Calculated properties

compound; space group; case; expt.; method; remark; result
LuO3Sc; P3m1; -; -; LDA; -; volume 11.3 Å³/atom
AgCl6Li5; P-3m1; ε = -4.5% along [1-100], all other strain components zero; -; HSE06@PBE; -; calculated band gap 5.02 eV
S6SnSrTi2; P4/mmm; -; -; PBEsol; -; formation energy -1.15 eV/atom
N2TiZr; R-3m; -; -; optB88-vdW; -; "density of states within about 0.2 eV of the Fermi level 0.411 states/eV per atom; mean Fermi velocity 6.526 10⁵ m/s"
C7Mo2Si5; R3m; +3% (0001) biaxial strain; -; PBEsol; -; volume 11.5 Å³/atom
sinoite (N2OSi2); -; +2.4% (010) biaxial strain; -; mBJ; -; hole mass (harmonic mean over directions) 2.342 m_e
BaGe3O9Sn; P-6c2; under 16 GPa; -; HSE06@PBE; -; calculated band gap 5.46 eV
CSn; P63mc; initial space group P63mc; -; r2SCAN+rVV10; -; calculated smallest direct gap 1.056 eV
Ge4Si; R-3m; -; -; PBEsol; -; bulk modulus 73 GPa
GeSi; P3m1; -; -; LDA (VWN); -; calculated smallest direct gap 0.693 eV
CrFP; P-6m2; lattice fixed to that of WPF; -; r2SCAN+rVV10; -; "density of states within about 0.2 eV of the Fermi level 0.701 states/eV per atom; spin polarisation near the Fermi level 63.56 %; largest spin moment on one atom 3.646 μB"
O4SiSn; F222; -2% (001) biaxial strain; -; MACE-MPA-0 (machine-learned potential); -; volume 17.5 Å³/atom
CdMgO8Sc4; F-43m; -; -; MACE-MPA-0 (machine-learned potential); -; bulk modulus 134 GPa
cubic CaVO3; Pm-3m; at 2.5 GPa; -; BLYP; -; volume 11.2 Å³/atom
GeSSnTe; R3m; -; -; PBEsol; -; volume 25.1 Å³/atom
Cd2IP; P3m1; -; -; LDA; doubtful: it includes the strain energy of another functional's geometry; formation energy -0.27 eV/atom
HfS6TiZr; P3m1; -; -; PBE+D3(BJ); -; formation energy -1.57 eV/atom
GeO4Sn; Cmmm; +0.8% [100] uniaxial strain; -; PET-MAD-S 1.6+D3(BJ) (machine-learned potential); without LO-TO splitting; highest zone-center phonon 805 cm-1
BiBr2CuI2; P2/m; under 1.5 GPa; -; LDA; -; volume 27.8 Å³/atom
1T-HfSe2; P-3m1; +1.5% (0001) biaxial strain; -; r2SCAN+rVV10; -; "energy relative to the unstrained cell 4.951 meV/atom; mean in-plane stress, positive in tension 2.112 GPa"
Al2Co; P-3m1; -; -; PBEsol; -; "density of states within about 0.2 eV of the Fermi level 0.611 states/eV per atom; spin polarisation near the Fermi level -3.29 %; largest spin moment on one atom 0.450 μB; Drude plasma energy (mean over directions) 5.723 eV; Drude plasma energy (in the basal plane) 5.358 eV; Drude plasma energy (along c) 6.391 eV"
S3W; P-421m; -; -; rev-vdW-DF2; -; electron effective mass 1.38 m_e
MoSSeTe2W; P3m1; +0.5% (0001) biaxial strain; -; rev-vdW-DF2; -; strain normal to the (0001) plane -0.233 %
α′-CoFe; -; -; -; PBEsol; doubtful; mean Fermi velocity 3.701 10⁵ m/s
O4TiZr; P4/mmm; -; O4TiZr (Pbcn): formation enthalpy = -2024.1 kJ/mol, or -3.4964 eV/atom (298 K); r²SCAN; -; formation energy -3.32 eV/atom
NbO10Ta3; Pm; -; -; LDA; -; volume 13.5 Å³/atom
Au9InSn2; P2; +2.4% biaxial strain in the (001) plane; -; r²SCAN; -; "longest distance from In to its first shell of neighbours 3.180 Å; strain normal to the (001) plane -3.793 %"
Cd2SnGeO6; R3; on the lattice of Zn2SnGeO6; -; HSE06; -; calculated smallest direct gap 3.630 eV
Ag2Al5Cu3; C2/m; [001]–[010] shear strain: +6.75%; -; PBEsol; -; "density of states within about 0.2 eV of the Fermi level 0.219 states/eV per atom; energy relative to the unstrained cell 13.33 meV/atom; shear stress 4.098 GPa"
Sc5In2N7; C2/m; -2.25% biaxial strain in the (001) plane; -; r²SCAN; -; calculated smallest direct gap 1.190 eV
IrNbPtW5; Pmm2; -; -; r²SCAN; -; formation energy -0.06 eV/atom
AgAuCo2; P-6m2; +2.25% [1-100] uniaxial strain; -; MACE-MPA-0 (machine-learned potential); -; "energy relative to the unstrained cell 3.048 meV/atom; uniaxial stress, positive in tension 2.912 GPa"